{"compound": "CoAuSn₄(112̄0)", "space_group": "R3̄m, rhombohedral", "system": "13.4 Å film", "method": "GGA-PBEsol", "N(E) within ~0.2 eV of EF [states/eV per atom]": 0.485}
{"compound": "Ca₃Pd₂Sn₃(0 1 0)", "space_group": "C2/m, monoclinic", "system": "6.9 Å film", "method": "BEEF-vdW", "N(E) within ~0.2 eV of EF [states/eV per atom]": 0.567}
{"compound": "Tc₂P₃", "system": "film with its surfaces parallel to the (100) planes, about 10 Å thick", "method": "HSE", "N(E) within ~0.2 eV of EF [states/eV per atom]": 0.343}
{"compound": "Pt3AuSb8", "space_group": "R-3", "system": "(0001) surface, 7.5 Å film", "method": "GGA-PBEsol", "N(E) within ~0.2 eV of EF [states/eV per atom]": 0.657}